compound; symmetry; case; functional; remark; result
tetragonal platinum(II) sulfide; -; zirconium-on-platinum substitution (ZrPt), 1 in 16; GFN1-xTB (tight binding); doubtful: it relaxed to a cell whose proportions differ from the given one's by over 8%; calculated energy gap between occupied and unoccupied states 0.000 eV
PbCd2STe2; P3m1, trigonal; -; r²SCAN; -; calculated band gap 1.22 eV
Sn2PtS5Se; -; neutral sulfur vacancy (VS) (site 3 of 5) in a sheet, 27-atom cell; HSE06; doubtful; IP 6.11 eV
NiAg8; I4/mmm, tetragonal; -; LDA; doubtful: it includes the strain energy of another functional's geometry; formation enthalpy 0.11 eV/atom
ordered In0.4Ga0.6P; C2, monoclinic; -; PET-MAD-S 1.6 (machine-learned potential); -; incompressibility 72 GPa
scandium aluminate perovskite; Pnma, orthorhombic; tellurium-on-aluminum substitution (TeAl), 1 in 8; HSE06; -; "lattice parameter a 5.255 Å; b lattice parameter 7.618 Å; lattice parameter c 4.924 Å; average distance from the dopant site to its 6 nearest neighbors 2.199 Å; volume change per atom 6.498 %"
CeCu2In; Fm-3m, cubic; -; PBEsol; -; formation enthalpy -0.22 eV/atom
Pb7Se4Te3; Immm; -; HSE12s; -; "calculated largest spacing between adjacent energy levels near the Fermi level 0.811 eV; calculated energy gap between occupied and unoccupied states 0.811 eV"
RhSbS(0 0 1) slab; P213, cubic; 12.0 Å film; r²SCAN; -; CBM depth below vacuum 4.62 eV
AgSn5; Fmmm; Cu substituting for Ag, 1 in 4; HSE06; -; average DOS within approximately ±0.4 eV of the Fermi level 0.392 states/eV per atom
PdNi5; P-3m1; (10-10) surface, 4.4 Å film; r²SCAN; -; surface formation energy 2.16 J/m2
ordered Hf0.5Ti0.5N(0 0 1) slab; I41/amd, tetragonal; 4.4 Å film; r²SCAN; -; average DOS within approximately ±0.2 eV of the Fermi level 0.516 states/eV per atom